| formula | symmetry | theory | remark | ΔE_mix vs. P1 SeICl and P1 SeIBr [meV per atom] |
|---|---|---|---|---|
| triclinic Se₄I₄BrCl₃ | P1 | DFT (LDA) | doubtful: it includes the strain energy of another functional's geometry | 2.609 |